Calculated properties

clean Cu(100), surface Cu atom (bonded to 8 Cu, and to C of the adsorbate; 0.1 Å above the adsorbate-free surface's top heavy atom; one of 2 alike) beside the adsorbed product of the step ZnEt2 → ZnEt* + Et*, coverage 0.99 per nm² / PBEsol ΔSCF on r²SCAN+rVV10 geometries (remark: its lab check passed, but had no case like this; the product may have lower forms) / Cu 2p3/2 core-level binding energy (CLBE, Fermi-level reference, aligned to one measured peak): 932.55 eV / binding energy offset of the copper 2p3/2 photoemission peak from the substrate's own peak: -0.26 eV